Compound, System, Theory, Remark, "Centroid of the minority-spin Mo d resonance in the conduction band, measured from the valence band maximum [eV]", Onset of the minority-spin Mo d-derived conduction-band states above the VBM [eV], top of the spin-minority Mo d states lying in the conduction band relative to the valence band maximum [eV], Minority-spin Mo d-level occupancy in the CB [%], Share on Mo of the minority-spin Mo d level in the conduction band [%]
Mo-doped Zn2SnO4 (P4122) with 3.12% of the Zn sites substituted (7.7×10²⁰ cm⁻³), "neutral dopants periodically arranged on sites with 6-fold oxygen coordination, undoped lattice constants from r2SCAN, SOC omitted", TASK on r²SCAN geometries, not checked against measurements, 5.38, 4.97, 5.78, 0.0, 57